{"compound": "Na monomer on bare InAs(110)", "method": "transition-state theory on PBEsol with r2SCAN+rVV10's prefactor", "remark": "the same calculation in r2SCAN+rVV10 missed its lab check on barriers; the prefactor is assumed, and may be tenfold off", "rate per path of hopping in the easiest direction (25 °C) [s⁻¹]": 8.9e+09, "rate per path of hopping in the easiest direction (100 °C) [s⁻¹]": 2.9e+10, "rate per path of hopping in the easiest direction (250 °C) [s⁻¹]": 1.1e+11}
{"compound": "amorphous oxide of In and Ga in the atomic ratio 1:5", "system": "O atom (bonded to 1 In and 2 Ga at 1.80 to 2.17 Å), pristine, quenched model 4", "method": "HSE06 on r2SCAN geometries", "remark": "such values missed their lab check; a learned potential made the glass", "quadrupole coupling C_Q of ¹⁷O [MHz]": -4.74}
{"compound": "alpha-Ga2O3", "space_group": "R-3c", "system": "interstitial Ag", "method": "DD-RSH-CAM", "remark": "a lower state may be missing; less sure for a partly filled d or f shell; the carriers may be the host's own; a charge may not be stable; the host's gap may be too wide; this method missed its lab check", "transition level above valence band (+4/+3) [eV]": 0.96, "transition level below conduction band (+4/+3) [eV]": 4.93}
{"compound": "bixbyite In2O3", "system": "Ca_{In} center, In position of site symmetry C2, defect charge -1", "method": "HSE06 (partly with r2SCAN force constants) + T-matrix", "remark": "not checked against measurements; the defect's scattering is probably a little low; a charged defect's resonance can depend on the cell's size", "lowest resonant phonon-scattering frequency (sharp or broad, from the scattering phase shifts) [THz]": 4.8}
{"compound": "a-InGaZnO4 at a low density of 4.75 g/cm³", "system": "O atom (bonded to 2 In and 2 Zn; 3.89 Å from the defect) at an O vacancy (charge +2; the missing O was bonded to 2 Ga and 2 Zn; nearest metals Ga at 1.7 Å, Zn at 2.1 Å, Ga at 2.5 Å, Zn at 2.7 Å and Ga at 3.1 Å)", "method": "r2SCAN", "remark": "not checked against measurements; a learned potential made the glass; includes a lasting rearrangement of the glass; without the cell's charged background, about 0.2 eV higher per unit of positive charge; with the core hole its sign may differ", "initial-state O 1s binding-energy shift (relative to its element's mean in the defect-free film) [eV]": 0.19, "initial-state O 1s binding-energy shift (relative to the same atom without the defect) [eV]": -0.06}
{"compound": "heterolytic Cl⁻ loss from the isolated SbCl3(pyridine) complex under electron impact, yielding SbCl2(pyridine)⁺ with the electron scattered", "system": "py: pyridine", "method": "ωB97M-V//ωB97X-D3(BJ)", "remark": "not checked against measurements", "thermochemical threshold energy at 0 K [eV]": 5.82}
{"compound": "perovskite BaTiO3 with 4 Ba replaced by Sr and 4 Ti by Zr in a supercell of 8 formula units", "system": "one special quasirandom structure, stress-free", "method": "r2SCAN+rVV10", "remark": "not checked against measurements", "energy relative to 0.5 perovskite BaTiO3 + 0.5 perovskite SrZrO3 [meV per formula unit]": 46.5}
{"compound": "gaseous Y(SMe)3", "system": "name: tris(methanethiolato)yttrium", "method": "G0W0@ωB97X-D3(BJ)//ωB97X-D3(BJ)", "remark": "not checked against measurements", "binding energy of occupied level 7 (counted from the highest, with levels of like energy grouped) [eV]": 15.2, "binding energy of occupied level 8 (counted from the highest, with levels of like energy grouped) [eV]": 19.6, "binding energy of occupied level 9 (counted from the highest, with levels of like energy grouped) [eV]": 23.9, "binding energy of occupied level 10 (counted from the highest, with levels of like energy grouped) [eV]": 32.6}
{"compound": "product complex of the gas-phase ligand exchange MgCp2 + AlCl3 → MgCpCl + AlCpCl2", "system": "multiplicity = 1", "method": "PBE0-D3(BJ)//ωB97X-D3(BJ)", "remark": "not checked against measurements", "enthalpy at 298 K relative to the separated reactants [kJ/mol]": -136.6}
{"compound": "TS of the ligand exchange SnH3Cl(g) + BH3(g) → SnH4(g) + BH2Cl(g)", "system": "on the singlet surface", "method": "ωB97X-D3(BJ)", "Sn-Cl distance (breaking bond) [Å]": 2.55, "Sn-Cl Mayer bond order (breaking bond)": 0.50, "B-H distance (breaking bond) [Å]": 1.23, "B-H Mayer bond order (breaking bond)": 0.80, "Sn-H distance (forming bond) [Å]": 2.27, "Sn-H Mayer bond order (forming bond)": 0.16}
{"compound": "Al2SbAs", "space_group": "P-4m2", "system": "Sr on Al's site, an ordered alloy, with the pure elements as reservoirs", "method": "HSE06", "remark": "not checked against measurements", "formation energy with Fermi level in mid gap [eV]": 0.86, "most stable charge with Fermi level in mid gap [e]": -1, "formation energy with Fermi level at valence band top (charge +1) [eV]": 0.94, "formation energy with Fermi level at valence band top (charge 0) [eV]": 1.13, "formation energy with Fermi level at valence band top (charge -1) [eV]": 1.53}
{"compound": "SiH3N(CH3)2 on silicon-terminated tetragonal WSi2(112) with a pre-existing CO coverage of 9.6 per nm²", "system": "in-plane cell area 1.24 nm²", "method": "rev-vdW-DF2", "remark": "the surface itself rearranges; the layer rearranges into a lower form than its reference; an adsorbed state may be short-lived; the layer has a lower arrangement that the search missed; the search may have missed a lower arrangement of the layer; may include a further rebuilding of the surface; the layer is metastable", "shortest bond from adsorbate H to surface Si [Å]": 1.62, "longest C-N bond length within the adsorbate [Å]": 1.47, "N-Si bond length within the adsorbate [Å]": 1.68, "longest Si-H bond length within the adsorbate [Å]": 1.68}
{"compound": "oxygen interstitial (O_i) in amorphous In-Zn oxide with In:Zn = 1:1", "system": "at a site where it rests at charge 0 as a peroxide ion, with O bonded to Zn at 1.99 Å, Zn at 2.16 Å, In at 2.21 Å, and O bonded to Zn at 2.12 Å, Zn at 2.19 Å, In at 2.30 Å", "method": "r2SCAN", "remark": "a learned potential made the glass; not checked against measurements, and a related check on crystals missed; a single hole may be bound too weakly; one site in one model; includes a lasting rearrangement of the glass", "effective correlation energy U [eV]": -0.24}
{"compound": "zinc-blende InP", "space_group": "F-43m", "system": "Cu on In's site", "method": "r2SCAN+rVV10 with HSE06 band edges", "remark": "such peaks were too low in GaN; this method missed its lab check on levels", "emission peak if radiative (hole capture at charge -2) [eV]": 0.72}
{"compound": "amorphous In-Ga-Zn oxide (In:Ga:Zn = 10:1:1)", "system": "O atom (bonded to 4 In; 3.55 Å from the defect) at an O vacancy with one H 2.7 Å away (charge -1; as H on metal; the missing O was bonded to 3 In; the metals nearest to the vacant site are Ga at 1.6 Å, In at 2.1 Å, In at 2.1 Å, In at 2.2 Å and In at 3.9 Å)", "method": "LAK on r2SCAN geometries", "remark": "such values missed their lab check; a learned potential made the glass; it may ionize in a larger cell; metals trap two of the electrons, and in HSE06 such forms are almost never as stable as charge +1", "quadrupole coupling C_Q of ¹⁷O [MHz]": 2.26}
{"compound": "amorphous 2:1:3 indium-gallium-zinc oxide", "system": "In atom (bonded to 5 O; 3.37 Å from the defect) at interstitial H (charge -1; as a hydroxyl; nearest metals Zn at 2.5 Å, Zn at 2.5 Å, In at 2.7 Å, Ga at 2.7 Å and Zn at 3.2 Å)", "method": "r2SCAN", "remark": "not checked against measurements; a learned potential made the glass; it may ionize in a larger cell; metals trap two of the electrons, and in HSE06 such forms are almost never as stable as charge +1; without the cell's charged background, about 0.2 eV higher per unit of positive charge; with the core hole its sign may differ", "initial-state In 1s binding-energy shift (relative to its element's mean in the defect-free film) [eV]": -0.01, "initial-state In 1s binding-energy shift (relative to the same atom without the defect) [eV]": -0.25}